At the r²SCAN-D4/SMD//B3LYP-D4 level, the reaction HF + SiH(SiH₃)(OSiH₃)₂ → SiF(SiH₃)(OSiH₃)₂ + H₂ in aqueous solution (undissociated molecules at 1 mol/L in pure water, no explicit solvent) (remark: checked against only a few measurements; the continuum hydrates HF too weakly) shows a ΔG_rxn at 25 °C of -133.7 kJ mol⁻¹.
According to PBEsol on rescaled r²SCAN geometries, a neutral Ru vacancy defect in RuSi (Pm3̄m, No. 221) (removed Ru referred to the pure element) (remark: not checked against measurements) has a formation enthalpy of 2.04 eV.
At the r²SCAN+rVV10 level, a free-standing (110) slab of monoclinic (P21/c) ZrO₂ with 5 cation layers (bare) (remark: not checked against measurements) shows an average bond length of 2-fold coordinated O at the surface with the lower vacuum level of 1.99 angstrom, a ⟨q_Bader⟩ of O bound to 2 cations at the lower-E_vac surface of -1.24 e, an average bond length of 3-fold coordinated O at the surface with the lower vacuum level of 2.12 angstrom and a ⟨q_Bader⟩ of O bound to 3 cations at the lower-E_vac surface of -1.32 e.
According to r²SCAN ΔSCF, an In atom (with a share of the trapped electrons; neighbours O at 2.17, 2.18 and 2.19 Å; nearest metal In at 2.90 Å; 3.46 Å from the defect) at interstitial H (charge -1; as a hydroxyl; nearest metals Ga at 2.4 Å, In at 2.6 Å, In at 2.6 Å, Ga at 2.8 Å and In at 2.9 Å) in amorphous InGaO_x (In/Ga = 2/1) (remark: not checked against measurements; a learned potential made the glass; metals trap two of the electrons, and in HSE06 such forms are almost never as stable as charge +1; without the cell's charged background, about 0.2 eV higher per unit of positive charge) has an In 3d core-level binding energy shift relative to the In average in the defect-free film of -0.17 eV.